{"compound": "garnet YAG", "system": "interstitial copper diffusion, charge state +2, unpaired electrons: 1", "method": "r2SCAN", "migration barrier (along [1 -1 -1]) [eV]": 0.46, "upper bound on the migration barrier (in all three dimensions) [eV]": 0.66}